With HSE06 hybrid DFT, we obtain for LaAu₃B (lanthanum gold boride) [Pm-3m, No. 221] a formation energy per atom of -0.26 eV per atom.
With r²SCAN+D4, we obtain for Cd₃SeTe₂ [P6₃mc, No. 186] a formation energy per atom of -0.58 eV per atom.
Calculations on the Pd-Rh-Co compound PdRhCo₃ [Cmmm, No. 65] with r2SCAN meta-GGA (remark: doubtful: it includes the strain energy of another functional's geometry) yield a formation energy per atom of 0.04 eV per atom.
With HSE06 hybrid DFT, we obtain for BaSr2As2 [P-3m1] a formation energy per atom of -1.27 eV per atom.